DFT results

When the reaction Si-O + H2 → Si-H + H-O of one molecule with one Si-O bond in amorphous carbon-doped silicon oxide (SiCOH) with a methyl/Si molar ratio of unity (represented by Si₂₂C₂₂O₃₃H₆₆) (one site selected for low final-state energy, d(Si–O) = 1.63 Å, ∠Si–O–Si = 135°, attacked Si with 3 O and 1 C neighbors, leaving O with 2 Si) is calculated with rev-vdW-DF2 on r2SCAN+rVV10 geometries (remark: not checked against measurements; the glass is a bond-switching model), the ΔE(free molecule + empty glass → pre-reaction complex) is 0.35 eV.
When Cl₂ adsorbed on the clean, buckled-dimer Ge(100)-p(2×2) surface (coverage 0.78 per nm², reacted: split into 2 × Cl (on Ge), 1 Cl-Cl bond opened) is calculated with rev-vdW-DF2//r2SCAN+rVV10 (remark: the same calculation in r2SCAN+rVV10 missed its lab check), the reaction energy for chemisorption from the gas, with reaction at the surface (negative = exothermic) is -4.05 eV.
We ran r2SCAN+rVV10//rev-vdW-DF2 on SiH₃F(ads) on TaSi₂(10-12) with Si termination (remark: the same calculation in rev-vdW-DF2 missed its lab check; some starts fell apart, so it may be short-lived) and found that its adsorption energy, with more negative values meaning stronger binding is -1.11 eV and its formation energy taking HF(g), SiH₄(g) and H₂(g) as reference states is -2.26 eV.
We ran transition-state theory with Eckart tunneling on ωB97M-V//ωB97X-D3(BJ) on the gas-phase abstraction MoBr4 + SiH3 → MoBr3 + SiH3Br (remark: not checked against measurements; in ωB97M-V at 300 °C it's limited by collisions, so only an upper bound; overstated, as the saddle lies below the reactants) and found that its decadic logarithm of the reaction rate constant in cm³ per molecule per second at 100 °C in the high-pressure limit is -9.4, its decadic logarithm of the reaction rate constant in cm³ per molecule per second at 200 °C in the high-pressure limit is -9.3, its decadic logarithm of the reaction rate constant in cm³ per molecule per second at 300 °C in the high-pressure limit is -9.3 and its decadic logarithm of the reaction rate constant in cm³ per molecule per second at 400 °C in the high-pressure limit is -9.4.
We ran transition-state theory on ωB97M-V//r2SCAN+rVV10 on the reaction O-H* + Ru(EtCp)2 → O-Ru(EtCp)* + EtCpH (Ru(EtCp)2 = bis(ethylcyclopentadienyl)ruthenium) at a full inhibitor layer of bis(dimethylamino)dimethylsilane (bound by SiMe2(NMe2)2 + H* → SiC4H12N* + C2H7N; 2.1 per nm²) on a-SiO₂ slab with 4.1 surface OH per nm² (surface cell area 1.45 nm², p = 10 Pa) (remark: not checked against measurements; one patch of a glass that a learned potential made; the slab has a lower form; with estimated vibrations) and found that its base-10 logarithm of the per-site net rate in s⁻¹ at 150 °C, assuming no competing reactions is -31.6, its base-10 logarithm of the per-site net rate in s⁻¹ at 250 °C, assuming no competing reactions is -26.2 and its base-10 logarithm of the per-site net rate in s⁻¹ at 350 °C, assuming no competing reactions is -22.5.
When the bond-breaking step MoCl₅* → MoCl₄* + Cl* on chlorine-precovered molybdenum (110), 8.0 Cl nm⁻² (1.12 nm² surface supercell) is calculated with r2SCAN+rVV10//rev-vdW-DF2 (remark: the same calculation in rev-vdW-DF2 missed its lab check on clean surfaces' barriers; the barrier may be too high, as the path starts above the reactants' lowest state; the layer rearranges into a higher form than its reference, and a lower one may exist; the barrier may be too low, as DFT didn't follow the whole path; any barrier to entering the layer is left out), the saddle-point energy with respect to the gaseous reactant is -1.09 eV.
We ran r2SCAN on an additional H atom in a-Ti₆₀Ni₄₀ (most stable site in one supercell, with Ti atoms at 1.88, 1.90, 1.92 and 1.93 Å) (remark: a learned potential made the glass) and found that its vibrational frequency ν_min of H (lowest of 3 modes, fixed host) is 1094 cm-1, its frozen-host H vibrational frequency ν2 (second of three in ascending order) is 1213 cm-1 and its H vibrational frequency (frozen host, highest of three modes) is 1294 cm-1.
When an interstitial H₂ molecule in 2:1:2 amorphous In-Ga-Zn oxide (ratio In:Ga:Zn) (mean over sites beside voids) is calculated with HSE06 (relaxed in HSE06) + transition-state theory with r2SCAN prefactors (remark: a learned potential made the glass; not checked against measurements), the log10 of the lowest-barrier hop rate per second, H₂ → H on metal + hydroxyl, charge 0, 100 °C is 7.7, the log10 of the lowest-barrier hop rate per second, H₂ → H on metal + hydroxyl, charge 0, 250 °C is 8.9 and the log10 of the lowest-barrier hop rate per second, H₂ → H on metal + hydroxyl, charge 0, 400 °C is 9.6.
When the gas-phase dissociation GeCl3(Me-amd)⁻ → GeCl3 + Me-amd⁻ (Me-amd: N,N'-dimethylacetamidinato) is calculated with ωB97M-V//ωB97X-D3(BJ) (remark: not checked against measurements), the dissociation energy D_0 is 2.84 eV.
When interstitial Cl in Ta [Im-3m] (most stable site, Cl next to 6 Ta, Cl taken from Cl2 gas) is calculated with r2SCAN (remark: not checked against measurements), the solution energy E_sol excluding zero-point energy is 1.45 eV and the heat of solution with zero-point correction is 1.51 eV.
When the reaction cyclo[CH(O)CHCHCHCHCH]* → C6H6* + O* on Ru(0001) is calculated with harmonic transition-state theory on r2SCAN+rVV10//rev-vdW-DF2 (remark: the same calculation in rev-vdW-DF2 missed its lab check on barriers), the 200 °C forward rate constant, log10(k/s⁻¹) is 8.0, the 300 °C forward rate constant, log10(k/s⁻¹) is 8.9, the 400 °C forward rate constant, log10(k/s⁻¹) is 9.6 and the log10(k_rev/s⁻¹) at 300 °C, per site at unit coverages is -5.4.
We ran HSE06 (partly with r2SCAN force constants) + T-matrix and Boltzmann transport on Si on N's site in BN [F-43m] (charge -1, no free-carrier scattering) (remark: the same calculation in r2SCAN missed its lab check on dopants that give free carriers; the defect's scattering is probably a little low) and found that its phonon thermal conductivity at room temperature and a defect density of 1 × 10¹⁷ cm⁻³ is 903 W m-1 K-1, its lattice thermal conductivity at room temperature for a defect concentration of 1 × 10¹⁸ cm⁻³ is 890 W m-1 K-1, its kL (300 K, defect conc. 1e19 cm⁻³) is 796 W m-1 K-1, its lattice thermal conductivity (LTC) with 1 × 10^20 defects/cm^3 at room temperature is 519 W m-1 K-1 and its lattice thermal conductivity κL (300 K, 1e21 defects/cm³) is 242 W m-1 K-1.
We ran ωB97M-V//ωB97X-D3(BJ) on gaseous Ru(CH3NC(CH2)NCH3)(Me-amd)(CO)2 (Me-amd: N,N'-dimethylacetamidinate) and found that its multiplicity of the electronic ground state is 2.
We ran a mean-field microkinetic model on optB88-vdW//rev-vdW-DF2 (worse than guessing on published processes) on thermal ALD of TaN on N-terminated ε-TaN(10-11) from TaF5, then (CH3)3CNH2 (doses: 10 Pa for 2 s then 100 Pa for 10 s, with 5 s purges) (remark: this model missed its lab check; the model lacks some of a nitride's states, so a lack of growth may be false; no growth of TaN, with solid C favoured; that may be false, as this functional puts deposition too far uphill) and found that its net N GPC at 200 °C is 0.00 atoms/nm², its net Ta GPC at 200 °C is 0.00 atoms/nm², its net N GPC at 300 °C is 0.00 atoms/nm², its net Ta GPC at 300 °C is 0.00 atoms/nm², its net N GPC at 400 °C is 0.00 atoms/nm² and its net Ta GPC at 400 °C is 0.00 atoms/nm².
When SiH(NMe2)3 adsorbed on TiN(111), with a full layer of O in the places of the next N (molecular adsorbate, areal density 1.08 nm⁻²) is calculated with rev-vdW-DF2 (remark: an idealized termination; at best metastable, as a reacted form is lower in r2SCAN+rVV10; a bond of the surface opens), the shortest bond from adsorbate N to surface Ti is 2.28 Å.
We ran LC-ωPBE-D3(BJ)/SMD//B3LYP-D4 on HF₂⁻-induced splitting of Si(OH)₃-GeH₃ (SiGe model cluster) at its Si–Ge bond under aqueous conditions (plus 3 explicit H2O, etchant conc. 1 M, proceeding associatively) (remark: this method missed its lab check; in ωB97M-V/SMD it lies below a neighboring minimum, so is no barrier from that side) and found that its ΔG‡ for H transfer via TS3 measured from the separated reactants at 25 °C is 33.6 kJ/mol.